Task: estimate the r2SCAN+rVV10 result for a Pb_Bi center in MnBiNbO5 (space group #1) (1 out of 4).
Answer: substitutional energy -0.29 eV

Task: estimate the DFT-LDA result for a Ge_Mo center in MoO3-II (1 out of 8) (remark: doubtful: it includes the strain energy of another functional's geometry).
Answer: substitutional energy 6.31 eV

Task: estimate the PET-OMat-S (machine-learned potential) result for a Ga_Ge center in YCu6Ge2 (space group #123) (1 out of 8).
Answer: substitutional energy 0.05 eV

Q: What does SevenNet-0 (machine-learned potential) give for a B_C center in Sr2IrAuC (space group #123) (1 out of 6)?
A: The substitutional energy is 0.30 eV.

Q: What does HSE06+D3(BJ) give for a P_Se center (6-fold site) in Bi8Se3 (space group #12) (1 out of 9) (remark: doubtful: it includes the strain energy of another functional's geometry)?
A: The substitutional energy is 0.98 eV.

Task: estimate the HSE result for an As_O center (site 2 of 2) in PdSO4 (space group #15) (1 out of 32) (remark: doubtful: it includes the strain energy of another functional's geometry).
Answer: substitutional energy 3.32 eV

Q: What does SCAN give for a Sn_Bi center (site 2 of 2) in SrBiO3 (space group #15) (1 out of 8) (remark: doubtful: it includes the strain energy of another functional's geometry)?
A: The substitutional energy is -1.92 eV.

Task: estimate the HSE result for I substituting for At in PbAt2 (space group C2/m) (1 in 24) (remark: doubtful: it includes the strain energy of another functional's geometry).
Answer: substitutional energy 0.24 eV

Q: What does HSE give for an Ir_Mg center in MgC2 (space group #136) (1 out of 16)?
A: The substitutional energy is 2.33 eV.

Q: What does HSE give for a Pb_Sn center in NbMoSn4 (space group #140) (1 out of 16)?
A: The substitutional energy is 0.57 eV.

Task: estimate the HSE result for Al substituting for Zn (site 1 of 4) in Cd4Zn4S7Te (space group Pm) (1 in 8) (remark: doubtful: it includes the strain energy of another functional's geometry).
Answer: substitutional energy 0.83 eV

Task: estimate the r²SCAN result for Ni substituting for Zn (site 4 of 4) in Ir3Zn7 (space group P-1) (1 in 21).
Answer: substitutional energy -0.01 eV

Q: What does vdW-DF-cx give for a Ga_Au center in Ba2AuZn3 (space group #69) (1 out of 4) (remark: doubtful)?
A: The substitutional energy is 0.46 eV.

Q: What does HSE give for an As_Nb center in fergusonite LaNbO4 (1 out of 4) (remark: doubtful: two programs disagree under PBEsol)?
A: The substitutional energy is 4.77 eV.

Task: estimate the PET-OMat-S (machine-learned potential) result for a B_C center (next to 2 Ge and 2 Si) in Ge3Si7C2 (space group #8) (1 out of 6).
Answer: substitutional energy -0.55 eV

Task: estimate the GGA-PBEsol result for vanadium on the Ta site (14-fold site) in Ta6MnAl6 (space group #166) (1 out of 24) (remark: not the ground state).
Answer: substitutional energy 0.07 eV

Q: What does r2SCAN+D3(BJ)-ATM give for a Br_I center (next to 3 Mg) in Mg2VI6 (space group #2) (1 out of 24)?
A: The substitutional energy is -0.58 eV.

Task: estimate the GGA-PBEsol result for Cd substituting for In in ZrRhNiIn (space group F-43m) (1 in 8).
Answer: substitutional energy 0.53 eV

Task: estimate the GGA-PBEsol result for a Bi_Te center (site 3 of 7) in HgZn7SeTe7 (space group #6) (1 out of 14).
Answer: substitutional energy 1.42 eV

Q: What does HSE give for a Sn_Nb center (site 3 of 7) in Ti3Nb13 (space group #38) (1 out of 26) (remark: doubtful: the cells may differ in a second way, such as a distortion that only some of them made, so their differences needn't come from the stated change)?
A: The substitutional energy is -1.08 eV.

Task: estimate the GGA-PBEsol result for an Al_Zn center in NbPd5Zn (space group #123) (1 out of 4).
Answer: substitutional energy -1.31 eV

Q: What does r²SCAN give for Bi substituting for Hg in HgZn3Te4 (space group Pmn21) (1 in 4)?
A: The substitutional energy is 1.61 eV.

Q: What does GGA-PBEsol give for As substituting for S in BiGaO2S (space group P4mm) (1 in 6)?
A: The substitutional energy is 2.55 eV.

Q: What does BEEF-vdW give for a Fe_In center in pyrochlore In2Si2O7 (1 out of 8) (remark: doubtful: it includes the strain energy of another functional's geometry)?
A: The substitutional energy is 1.11 eV.

Task: estimate the rev-vdW-DF2 result for an As_Se center (next to 3 W) in TaW3S4Se4 (space group #25) (1 out of 8).
Answer: substitutional energy 1.54 eV

Task: estimate the rVV10 result for a S_Te center (site 2 of 2) in InGa2TeSe2 (space group #156) (1 out of 8).
Answer: substitutional energy -0.74 eV

Task: estimate the GGA-PBEsol result for a Sc_Ba center in BaTaSe3 (space group #194) (1 out of 6).
Answer: substitutional energy 2.01 eV

Task: estimate the HSE result for a Bi_In center in Co4InSe8 (space group #216) (1 out of 4).
Answer: substitutional energy 1.49 eV

Task: estimate the BEEF-vdW result for a Ta_Se center in β-InSe (1 out of 16) (remark: doubtful: it includes the strain energy of another functional's geometry).
Answer: substitutional energy 5.02 eV

Task: estimate the GGA-PBEsol result for Mn substituting for Si in wadsleyite (Mg2SiO4) (space group Imma) (1 in 8).
Answer: substitutional energy 4.76 eV

Q: What does r²SCAN give for a W_Ge center in Hf2Ge (space group #140) (1 out of 8)?
A: The substitutional energy is 3.69 eV.

Task: estimate the HSE06+D3(BJ) result for a S_Se center (site 3 of 5) in InGa7Te3Se5 (space group #156) (1 out of 15).
Answer: substitutional energy -0.19 eV